First-principles data

With ωB97M-V/C-PCM//B3LYP-D4, we obtain for aqueous-phase Si–N bond cleavage by H2O in the silicon nitride model cluster Si(NH2)F2-NH2 (neat H₂O, associative path, 3 added explicit H₂O) (remark: this method missed its lab check) a Gibbs energy of the reactant complex relative to the separated reactants (25 °C) of 24.5 kJ/mol, a Gibbs energy of the first intermediate relative to the separated reactants (adduct, 25 °C) of 37.9 kJ/mol, a Gibbs energy of the second intermediate relative to the separated reactants (adduct, 25 °C) of 48.1 kJ/mol, a Gibbs energy of the third intermediate relative to the separated reactants (adduct, 25 °C) of -27.1 kJ/mol, a Gibbs energy of the fourth transition state relative to the separated reactants (Si-N breaks, 25 °C) of -10.2 kJ/mol and a Gibbs energy of the product complex relative to the separated reactants (25 °C) of -71.6 kJ/mol.